Computed values

Hf2SiN (P63/mmc); HSE12s; density of states within about 0.2 eV of the Fermi level 0.292 states/eV per atom
Pt3Cu2 (R-3m), at 4 GPa; HSE06 (remark: doubtful: the average over energy may be far from the value at the Fermi level itself, and can even change the other way); density of states within about 0.2 eV of the Fermi level 0.468 states/eV per atom
MoCaB₄ (No. 191); WC; density of states within about 0.2 eV of the Fermi level 0.210 states/eV per atom
AlPtRhHf (No. 119); r2SCAN; density of states within about 0.2 eV of the Fermi level 0.183 states/eV per atom; mean Fermi velocity 4.388 10⁵ m/s; Drude plasma energy (mean over directions) 2.621 eV; resistivity times mean free path, ρλ (mean over directions) 39.14 10⁻¹⁶ Ω m²; resistivity times mean free path, ρλ (along c) 21.67 10⁻¹⁶ Ω m²